DFT results

Ca₂₃NiGe₄O₃₂ [No. 65]
functional: hybrid DFT (HSE06)
atomic volume: 14 Å^3/atom

Hg₂Cd₂ZnSe₅ [No. 119], hydrogen interstitial (Hᵢ)
functional: the study of a defect (r²SCAN+rVV10, against HSE06's band edges)
mid-gap defect formation energy in the most favourable chemical-potential limit: 0.98 eV

Pd₅InSe(001) slab [No. 123]
functional: DFT (r2SCAN)
energy of hydrogen adsorption with the regularized-restored SCAN (r²SCAN) functional: -0.81 eV
r²SCAN adsorption energy of CO: -1.791 eV
E_ads(H) − E_ads(CO) (r²SCAN): 0.99 eV

KSr₂TaO₅ [No. 71]
functional: hybrid DFT (HSE06)
calculated smallest direct band-gap energy E_g,dir: 4.98 eV

Ni₁₅FeSi₈O₃₂ [No. 12]
functional: r²SCAN+U
mass density: 5.29 g/cc
E_hull (compound itself excluded from the hull): 3 meV per atom

La₂SnO(001) slab [No. 129]
functional: the study of adsorption in HSE06+D4 (starting from r²SCAN's structures)
CO adsorption energy (HSE06+D4): -0.61 eV

PrMoO₄ [No. 15]
functional: r²SCAN+U
atomic volume: 13 Å^3/atom

MnAlCl₆ [No. 5]
functional: r²SCAN+rVV10
E_exfol: 12.2 meV/Å²

D03 Ta3W [Fm-3m], dilute Ti solute
functional: DFT (r2SCAN)
solution enthalpy ΔH_sol of titanium: 0.05 eV
dissolution energy of titanium at saturation: 0.05 eV
Ti solute misfit volume ΔV: -1.2 Å^3

AgZn2GaSe4 [I-42m]
functional: the study of doping limits (r²SCAN, against HSE06's band edges)
n-type Fermi-level pinning position below the conduction band edge: 0.42 eV
p-type Fermi level limit above E_v: 0.39 eV

Hf₂Ge [No. 140]
functional: DFT (r2SCAN)
energy of hydrogen adsorption with the regularized-restored SCAN (r²SCAN) functional: -1.29 eV

KAgSrNb6Cl18 [R3]
functional: hybrid DFT (HSE06)
atomic volume: 25 Å^3/atom

Ni₂PtSi₄ [No. 62]
functional: DFT (r2SCAN)
atomic volume: 14 Å^3/atom

Mg₂₄Zn₄Ni₃SnO₃₂(101) slab [No. 139]
functional: DFT (r2SCAN)
remark: may be polar
specific surface energy: 1.3 J m-2

Aurivillius-phase SBT [No. 36], lead-for-bismuth substitution (Pb_Bi)
functional: r²SCAN, against HSE06's band edges
donor transition level below the conduction band minimum: 2.52 eV
energy of the defect's acceptor level (E_VBM = 0): 1.23 eV
deepest defect level measured from the nearest band edge: 1.23 eV

Ge3SbTe6 [P21/m]
functional: r²SCAN+rVV10
atomic volume: 30 Å^3/atom

Hf₃CN₂ [No. 71], single nickel impurity atom
functional: DFT (r2SCAN)
solution enthalpy ΔH_sol of nickel: 1.37 eV
dissolution energy of nickel at saturation: 1.49 eV
Ni solute misfit volume ΔV: 0.0 Å^3

Mg₄ZrTi₅O₁₆ [No. 1]
functional: DFT (r2SCAN)
modulus of elasticity in shear: 64 GPa
Young's modulus (Y): 163 GPa

In₈Te₃Se₁₆S [No. 87]
functional: r²SCAN+rVV10
compression modulus: 26 GPa

Ni8ZnSi2 [Immm], (010) surface, no spin
functional: DFT (r2SCAN)
work function φ: 4.9 eV

erbium hafnate [No. 227]
functional: a search for surface states (r²SCAN)
remark: a learned potential puts a cut that couldn't be used 0.32 J/m² lower; 4f levels left out
calculated extent of unoccupied surface states into the band gap: 1.14 eV
calculated energy by which filled surface states extend into the bandgap: 0.70 eV
calculated energy range of the band gap covered by surface states: 1.84 eV

Zr₄Al₂S [No. 12]
functional: DFT (r2SCAN)
mass density: 5.34 g/cc
E_hull (compound itself excluded from the hull): 41 meV per atom
E_coh: 5.53 eV atom⁻¹
electronic density of states at the Fermi level N(E_F): 0.63 per eV per atom

Nb₃Mo₅ [No. 229]
functional: DFT (r2SCAN)
net spin moment: 0.0 μB/atom

Sillén-type BaBiO₂Br [No. 63]
functional: r²SCAN+rVV10
mass density: 6.71 g/cc
E_hull (compound itself excluded from the hull): -76 meV per atom
E_coh: 4.58 eV atom⁻¹